{"formula": "O_i in amorphous InGaZnO4 with a low mass density of 5.24 g/cm³", "case": "charge 0, as a peroxide ion, with O bonded to Zn at 2.11 Å, In at 2.21 Å, and O bonded to Ga at 1.90 Å, In at 2.25 Å", "xc": "r2SCAN", "remark": "a learned potential made the glass", "O–O bond distance [Å]": 1.498, "highest harmonic vibrational frequency of the defect atoms (host fixed) [cm^-1]": 841, "mean q_Bader of that O [e]": -0.71}